Calculated properties

Crystal	Space group	Case	experiment	Theory	Result
CaNi$_{4}$P$_{3}$	#62	-	-	r²SCAN	ρ$_{calc}$ 5.44 g/cc; energy above the lowest-energy combination of other phases 56 meV atom⁻¹; atomisation energy per atom 4.58 eV atom⁻¹; D(E$_{F}$) 0.56 per eV per atom
Al$_{2}$Fe$_{15}$Nd$_{2}$	#166	-	-	r²SCAN	ρ$_{calc}$ 7.16 g/cc; energy above the lowest-energy combination of other phases 102 meV atom⁻¹; D(E$_{F}$) 0.79 per eV per atom
AlCoGe	#62	-	-	r²SCAN	ρ$_{calc}$ 6.18 g/cc; energy above the lowest-energy combination of other phases 133 meV atom⁻¹; atomisation energy per atom 4.29 eV atom⁻¹; D(E$_{F}$) 0.52 per eV per atom
TcNi7	Fm-3m	-	-	OFR2	ρ$_{calc}$ 9.68 g/cc; D(E$_{F}$) 1.38 per eV per atom
Mn$_{2}$Pd$_{3}$	#139	-	-	r²SCAN	ρ$_{calc}$ 9.63 g/cc; energy above the lowest-energy combination of other phases 18 meV atom⁻¹; atomisation energy per atom 4.23 eV atom⁻¹; D(E$_{F}$) 0.28 per eV per atom
delafossite CuInO$_{2}$	#166	-	-	r2SCAN+rVV10	ρ$_{calc}$ 6.45 g/cc; energy above the lowest-energy combination of other phases 35 meV atom⁻¹; atomisation energy per atom 4.48 eV atom⁻¹
Mg$_{4}$O$_{5}$V	#166	-	-	r2SCAN+U	ρ$_{calc}$ 4.01 g/cc; energy above the lowest-energy combination of other phases 0 meV atom⁻¹
zinc-blende CdSe	#216	-	density = 5.66 g/cm³ (zinc blende); CdSe (P63mc): cohesive energy = 108.8 kcal/mol (atomization energy per formula unit)	r²SCAN	ρ$_{calc}$ 5.51 g/cc; atomisation energy per atom 2.56 eV atom⁻¹
Co$_{2}$SiZn	#123	-	-	r²SCAN	ρ$_{calc}$ 8.06 g/cc; energy above the lowest-energy combination of other phases -6 meV atom⁻¹; atomisation energy per atom 4.17 eV atom⁻¹; D(E$_{F}$) 0.29 per eV per atom
MnO$_{4}$W	#13	-	density = 7.1 g/cm³ (huebnerite)	r2SCAN+U+rVV10	ρ$_{calc}$ 7.31 g/cc; energy above the lowest-energy combination of other phases -106 meV atom⁻¹
In$_{5}$P$_{3}$S$_{3}$	#25	-	-	r2SCAN+rVV10	ρ$_{calc}$ 4.39 g/cc; energy above the lowest-energy combination of other phases 42 meV atom⁻¹; atomisation energy per atom 3.51 eV atom⁻¹
Co$_{2}$LiO$_{4}$	#15	-	-	r2SCAN+U	ρ$_{calc}$ 4.96 g/cc; energy above the lowest-energy combination of other phases 7 meV atom⁻¹
rock-salt MgSe	Fm-3m	-	density = 4.21 g/cm³ (rock salt); MgSe (phase not stated): cohesive energy = 662 kJ/mol (heats of formation)	r2SCAN+rVV10	ρ$_{calc}$ 4.23 g/cc; energy above the lowest-energy combination of other phases -720 meV atom⁻¹; atomisation energy per atom 3.73 eV atom⁻¹
Li$_{2}$Se$_{4}$SnSr	#121	-	-	r2SCAN+rVV10	ρ$_{calc}$ 4.41 g/cc; atomisation energy per atom 3.76 eV atom⁻¹
CaLaPt	#123	-	-	r²SCAN	ρ$_{calc}$ 6.22 g/cc; energy above the lowest-energy combination of other phases 8 meV atom⁻¹; atomisation energy per atom 4.78 eV atom⁻¹; D(E$_{F}$) 0.69 per eV per atom
ThCr2Si2-type LaCo2Si2	I4/mmm	-	-	r²SCAN	ρ$_{calc}$ 6.40 g/cc; energy above the lowest-energy combination of other phases -67 meV atom⁻¹; atomisation energy per atom 5.20 eV atom⁻¹; D(E$_{F}$) 0.58 per eV per atom
Rh$_{7}$Si$_{4}$Tb$_{3}$	#12	-	-	r²SCAN	ρ$_{calc}$ 9.61 g/cc; energy above the lowest-energy combination of other phases 43 meV atom⁻¹; D(E$_{F}$) 0.37 per eV per atom
CaCuBi	F-43m	-	-	r²SCAN	ρ$_{calc}$ 7.09 g/cc; energy above the lowest-energy combination of other phases 64 meV atom⁻¹; atomisation energy per atom 3.32 eV atom⁻¹; D(E$_{F}$) 0.02 per eV per atom
As$_{2}$Rb$_{2}$Se$_{6}$Sn	#147	-	-	r2SCAN+rVV10	ρ$_{calc}$ 4.56 g/cc; energy above the lowest-energy combination of other phases -15 meV atom⁻¹; atomisation energy per atom 3.15 eV atom⁻¹
Pb$_{3}$Zr$_{5}$	#193	-	-	r²SCAN	ρ$_{calc}$ 9.47 g/cc; energy above the lowest-energy combination of other phases -15 meV atom⁻¹; atomisation energy per atom 4.98 eV atom⁻¹; D(E$_{F}$) 0.54 per eV per atom
Sr2Rh4PtB4	Fmmm	-	-	r²SCAN	ρ$_{calc}$ 8.66 g/cc; energy above the lowest-energy combination of other phases -19 meV atom⁻¹; atomisation energy per atom 5.75 eV atom⁻¹; D(E$_{F}$) 0.09 per eV per atom
RaBiO2Cl	Cmcm	-	-	r2SCAN+rVV10	ρ$_{calc}$ 7.33 g/cc; energy above the lowest-energy combination of other phases -62 meV atom⁻¹; atomisation energy per atom 4.49 eV atom⁻¹
S$_{4}$SnZn$_{2}$	#121	-	-	r2SCAN+rVV10	ρ$_{calc}$ 4.07 g/cc; energy above the lowest-energy combination of other phases 49 meV atom⁻¹; atomisation energy per atom 3.46 eV atom⁻¹
F$_{6}$Li$_{2}$Sn	#162	-	-	r²SCAN	ρ$_{calc}$ 4.28 g/cc; energy above the lowest-energy combination of other phases -68 meV atom⁻¹; atomisation energy per atom 4.29 eV atom⁻¹
Ba$_{2}$MnO$_{6}$Ti	#166	-	-	r2SCAN+U	ρ$_{calc}$ 6.03 g/cc; energy above the lowest-energy combination of other phases 26 meV atom⁻¹
Al$_{2}$MgS$_{2}$Te$_{2}$	#166	-	-	r2SCAN+rVV10	ρ$_{calc}$ 3.62 g/cc; energy above the lowest-energy combination of other phases 11 meV atom⁻¹; atomisation energy per atom 3.96 eV atom⁻¹
Ba$_{3}$Cl$_{2}$In$_{2}$O$_{5}$	#139	-	-	r²SCAN	ρ$_{calc}$ 5.79 g/cc; energy above the lowest-energy combination of other phases -4 meV atom⁻¹; atomisation energy per atom 4.83 eV atom⁻¹
Rb2HgSnS4	I-42m	-	-	r2SCAN+rVV10	ρ$_{calc}$ 4.74 g/cc; energy above the lowest-energy combination of other phases -4 meV atom⁻¹; atomisation energy per atom 3.15 eV atom⁻¹
AgLaNb$_{2}$O$_{7}$	#119	-	-	r²SCAN	ρ$_{calc}$ 5.58 g/cc; energy above the lowest-energy combination of other phases 54 meV atom⁻¹; atomisation energy per atom 6.36 eV atom⁻¹
beta-CoGa	-	-	-	r²SCAN	ρ$_{calc}$ 9.17 g/cc; energy above the lowest-energy combination of other phases -10 meV atom⁻¹; atomisation energy per atom 3.97 eV atom⁻¹; D(E$_{F}$) 0.31 per eV per atom
Pr3Rh2Ge3	Cmcm	no spin	-	r²SCAN	ρ$_{calc}$ 7.70 g/cc; D(E$_{F}$) 0.636 per eV per atom
Fe$_{2}$ScSi$_{2}$	#139	-	-	r²SCAN	ρ$_{calc}$ 4.92 g/cc; energy above the lowest-energy combination of other phases 30 meV atom⁻¹; atomisation energy per atom 5.08 eV atom⁻¹; D(E$_{F}$) 0.35 per eV per atom